DFT results

According to PBE0-D3(BJ)//ωB97X-D3(BJ), the gas-phase dissociative ionization e⁻ + nBuNH2 → nPr + CH2NH2⁺ + 2 e⁻ (parent molecule: butylamine) has a thermodynamic threshold energy at 0 K of 9.67 eV.
According to HISS, Cr on In's site in bixbyite In2O3 in Ia-3 (on the In site with 6 O neighbours at a mean 2.19 Å, net spin 1 μB at charge +2 and 2 μB at charge +1) has a configuration coordinate displacement ΔQ for the +2/+1 transition of 3.15 amu^½ Å and a ΔR_max between charge states +2 and +1 of 0.27 angstrom.
According to rev-vdW-DF2, TiF₄ adsorbed on Ru(0001)-(2×2)-O with 0.25 ML O in hcp hollows (coverage 0.99 per nm², intact) (remark: not checked against measurements; a bond of the surface opens) has an adsorption energy, defined as E(adsorbate/surface) − E(surface) − E(free adsorbate) of -0.72 eV.
At the r²SCAN ΔSCF on r²SCAN+rVV10 geometries level, an S atom (bonded to 2 C, and to Co of the surface) of intact adsorbed thiophene on bare CoSi2(111), ending in a Si-Co-Si trilayer (coverage 0.91 per nm²) (remark: not checked against measurements) shows a core-level S 2p3/2 binding-energy shift (relative to S bonded to 2 C in gaseous thiophene, after adding the adsorbate-free surface's work function) of -1.10 eV, an initial-state part of the S 2p3/2 shift (relative to S bonded to 2 C in gaseous thiophene, after adding the adsorbate-free surface's work function) of 1.91 eV and a final-state (screening) part of the S 2p3/2 shift (relative to S bonded to 2 C in gaseous thiophene, after adding the adsorbate-free surface's work function) of -3.01 eV.